Formula, Space group, System, Functional, Remark, Result, experiment
tetragonal H2LiN, -, "C_N center, 25% C doping", HSEsol, doubtful, computed largest E_g near the Fermi energy 2.807 eV, -
orthorhombic ordered Ga0.6Al0.4As (100) surface, Imm2, 8.1 Å thick layer, DFT-PBE, -, VBM depth below vacuum 5.1 eV, -
CdI2-type magnesium bromide, -, "two-dimensional crystal, number of layers: 1", HSE06@PBE, -, computed band gap E_g 6.0 eV, bulk MgBr2 (P-3m1): band gap 8.2 eV
orthorhombic MoNb, Cmmm, -, PET-OMAD-S (machine-learned potential), -, atomic volume 16 Å³ per atom, -
Ga3P2As, P-4m2, "neutral Ga vacancy (site 3 of 4), 24-atom cell, from the pure elements", PBE+D3(BJ), doubtful: it includes the strain energy of another functional's geometry, energy of formation 4.2 eV, -
monoclinic SSeSn, P21/m, "two-dimensional crystal, 2-layer-thick film", DFT (LDA), -, directional harmonic mean hole mass ⟨1/m_h*⟩⁻¹ 0.411 m0, -
cubic Cl6Cs2Si, Fm-3m, -, DFT-r2SCAN, doubtful, directional harmonic mean hole mass ⟨1/m_h*⟩⁻¹ 2.360 m0, -
tetragonal CSi3, P-4m2, "Si_C^{0} center, 32-atom simulation cell, C-rich chemical potentials", DFT (LDA), doubtful: it includes the strain energy of another functional's geometry, energy of formation -1.1 eV, -
rhombohedral ordered Mg0.2Zn0.8S0.6Se0.4, R3m, "Cl_S center (next to 1 Mg and 3 Zn), 16.7% Cl doping", DFT-PBE, -, length of lattice vector a 3.984 Å; length of lattice vector c 49.97 Å; mean distance between the dopant and its 4 nearest neighbours 2.725 Å; change in cell volume per atom 3.563 %, -
cubic aluminum antimonide, F-43m, "Sn_Sb center, on 1 of 16 sublattice sites", DFT-PBEsol, -, length of lattice vector a 6.158 Å; mean distance between the dopant and its 4 nearest neighbours 2.638 Å; change in cell volume per atom 0.110 %, -
tetragonal ordered Ba0.5Sr0.5TiO3, I4mm, -, PBE0, -, computed largest E_g near the Fermi energy 4.113 eV; computed energy of the lowest unoccupied state relative to the highest occupied state 4.113 eV, "Ba0.5Sr0.5TiO3 (alloy, Pm-3m): optical gap 3.2 eV (film, spin-coated at 8000 rpm on Si, annealed at 850 C, Tauc plot from reflectance)"
K2PtCl4, P4/mmm, "neutral K vacancy, 28-atom cell", DFT (LDA), -, net spin magnetisation per cell 0.998 Bohr magnetons; maximum local spin moment 0.146 Bohr magnetons, -
tetragonal silicon, I41/amd, "H_i^{0} center, in-plane strain: +1% biaxial, plane: (001), cell size: 32 atoms, μ_i = μ_i(pure element)", DFT-PBE, -, energy of formation 1.4 eV, -
CrSi2, I4/mmm, "Re substituting for Cr, 1 in 9", DFT-PBE, -, average DOS within approximately ±0.4 eV of the Fermi level 0.161 states/eV per atom, -
rhombohedral Bi2SSeTe, R3m, "two-dimensional crystal, 2-layer-thick film", PBE+D3(BJ), -, cleaving energy 0.5 J m⁻², -
monoclinic MoNbS4, C2/m, -, PBE+D3(BJ), -, average interlayer distance d 5.938 Å, -